DFT results

PBEsol ΔSCF on r2SCAN+rVV10 geometries run on (101)-oriented α-cristobalite SiO2 with a single-silanol surface concentration of 4.9 × 10¹⁴ cm⁻², C atom (in a molecule with no bond to the surface; bonded to 3 H and Si; one of 6 alike) of intact adsorbed SiMe3(NHSiMe3), coverage 0.61 per nm² (remark: not checked against measurements) finished: core-level C 1s binding-energy shift (relative to C bonded to 3 H and Si in gaseous SiMe3(NHSiMe3)) = -0.22 eV